1. β-Si₃N₄ (P6₃/m), As-on-N substitution (As_N), +2 charge state, on the 3-fold coordinated N site (N–Si = 1.73 Å): DFT (r2SCAN) (remark: such values missed their lab check) initial-state N 1s binding-energy shift from the perfect crystal (one atom 2.0 Å from the defect's centre) 3.58 eV, initial-state N 1s binding-energy shift from the perfect crystal (mean over 3 atoms 2.9 Å from the defect's centre) 1.15 eV, initial-state N 1s binding-energy shift from the perfect crystal (mean over 3 atoms 3.0 Å from the defect's centre) 1.02 eV, initial-state N 1s binding-energy shift from the perfect crystal (one atom 3.1 Å from the defect's centre) 1.52 eV, initial-state N 1s binding-energy shift from the perfect crystal (mean over 3 atoms 3.2 Å from the defect's centre) 1.19 eV